{"formula": "tetragonal Hf₃RuRh₂", "sg": "No. 123", "case": "at a pressure of 16 GPa", "xc": "r²SCAN", "relative change in volume ΔV/V_0 [%]": -6.680}
{"formula": "monoclinic InCu₃Se₂", "sg": "No. 12", "xc": "MACE-MPA-0 (machine-learned potential)", "remark": "without LO-TO splitting", "maximum zone-center phonon frequency (no LO-TO splitting) [cm⁻¹]": 208}
{"formula": "monoclinic PtMoO₄", "sg": "No. 13", "xc": "PET-OMat-S (machine-learned potential)", "K_0 [GPa]": 200}
{"formula": "tetragonal Hf₅Os₄Co", "sg": "No. 123", "xc": "GGA-PBEsol", "volume per atom [A^3/atom]": 16}
{"formula": "hexagonal USn", "sg": "No. 194", "xc": "HSE", "formation energy per atom [eV/atom]": 0.0}
{"formula": "Ca2CrO4", "sg": "I4/mmm", "case": "spins ferromagnetic", "xc": "RPA@r2SCAN", "remark": "doubtful: it includes the strain energy of another functional's geometry", "formation energy per atom [eV/atom]": -2.8}
{"formula": "trigonal PtAgB₂F₈", "sg": "No. 164", "xc": "r²SCAN", "density [g/cc]": 4.640, "mean nearest-neighbour distance [Å]": 1.587}
{"formula": "monoclinic Ti₂Ta₂Nb₂C₃", "sg": "No. 12", "case": "+1.5% isotropic strain within the (001) plane", "xc": "LDA+SOC", "computed energy band gap [eV]": 0.0}
{"formula": "TiNiCu2", "sg": "P21/m", "xc": "GGA-PBEsol", "volume per atom [A^3/atom]": 12}
{"formula": "triclinic Pb₂Cd₂SnSe₅", "sg": "No. 2", "case": "P1̄ configuration, 50% heteroatomic pairs", "xc": "MACE-MPA-0 (machine-learned potential)", "volume per atom [A^3/atom]": 27}
{"formula": "rhombohedral K₅HBr₄", "sg": "No. 166", "xc": "LAK", "computed energy band gap [eV]": 3.6}
{"formula": "rock-salt yttrium antimonide", "xc": "WC", "electronic density of states near the Fermi level (within about 0.2 eV) [states/eV per atom]": 0.147, "shear modulus (VRH average) [GPa]": 38.17, "Young's modulus E in the Hill approximation [GPa]": 96.08, "C11 [GPa]": 164.3, "C12 [GPa]": 17.39, "C44 [GPa]": 23.84}